Computed values

r2SCAN meta-GGA gives interstitial O near the interface of monoclinic HfO2(001) on amorphous SiO2 (2.2 Å into the monoclinic HfO2 from interface 1, bonded to 2 Hf + 1 O at charge +2, bonded to 2 Hf + 1 Si at charge -2) (remark: one site in one model; not converged with the cell's size; its depth differs with its charge; the same calculation in HSE06 missed its lab check) an Et − EV (+2/+1, m-HfO2) of 0.40 eV.